Simulation summary

According to r²SCAN, the point defect W_Si in davemaoite (CaSiO3) (Pm-3m, no. 221) (1 in 8) has an a-axis lattice constant of 3.630 angstrom, a mean dopant–neighbour distance over the 6 closest atoms of 1.956 angstrom and a relative change in mean atomic volume of 5.074 %.